First-principles data

r2SCAN meta-GGA predicts that Sn on As's site in cubic BAs (F-43m) has a Bader charge of the Sn atom (defect charge 0) of 0.75 e and a Bader charge of the Sn atom (defect charge -1) of 0.73 e.

r2SCAN meta-GGA predicts that Sn replacing Sc (Sn_{Sc}) in cubic scandium(III) oxide (Ia-3) (on the 8a site with 6 O neighbours at a mean 2.12 Å) has a Bader charge of the Sn atom (defect charge +1) of 2.57 e and a Bader charge of the Sn atom (defect charge -1) of 1.44 e.

r2SCAN+rVV10 gives Sn replacing S (Sn_{S}) in 3R-molybdenum(IV) sulfide (R3m) (on the 3a site with 3 Mo neighbours at a mean 2.40 Å) (remark: this charge state isn't settled) a Bader charge of the Sn atom (defect charge +1) of 0.78 e and a Bader charge of the Sn atom (defect charge 0) of 0.64 e.

r2SCAN+rVV10 predicts that Sn on Te's site in 2H-MoTe2 (P63/mmc) has a Bader charge of the Sn atom (defect charge 0) of 0.26 e, a Bader charge of the Sn atom (defect charge -1) of 0.08 e and a Bader charge of the Sn atom (defect charge -2) of 0.00 e.

r2SCAN meta-GGA predicts that Sn replacing Nb (Sn_{Nb}) in trigonal lithium metaniobate has a Bader charge of the Sn atom (defect charge +3) of 2.58 e and a Bader charge of the Sn atom (defect charge -1) of 2.61 e.

r2SCAN meta-GGA predicts that Sn replacing Hf (Sn_{Hf}) in monoclinic hafnium dioxide (P21/c) (remark: this charge state isn't settled) has a Bader charge of the Sn atom (defect charge +2) of 2.60 e.

r2SCAN+rVV10 predicts that Sn on Ge's site in α-GeSe (Pnma) has a Bader charge of the Sn atom (defect charge 0) of 0.91 e.

r2SCAN+rVV10 gives a top Sn atom (originally bonded to 5 O) carrying 2 CH3COO (the surface has 2 H on its O atoms) on bare r-SnO2(110) (r = rutile) (1.29 nm² cell) (remark: a state may be metastable; sensitive to the slab's thickness) a Bader charge of the Sn atom of 2.58 e, a total Bader charge of the ligands of -1.27 e, an outward displacement of the Sn atom of 0.94 Å, a length of the Sn atom's shortest bond to the surface of 2.08 Å and a number of the Sn atom's remaining bonds to the surface of 4.